Computed values

compound & space group & system & theory & field gradient Vzz at I [10²¹ V/m²] & asymmetry η of the gradient at I & quadrupole coupling of ¹²⁷I [MHz] & frequency of ¹²⁷I's highest NQR line [MHz] \\
\hline
SiPH$_6$I & Cm, no. 8 & element: I & r²SCAN+D4 & 62.03 & 0.01 & 1031.9 & 309.6 \\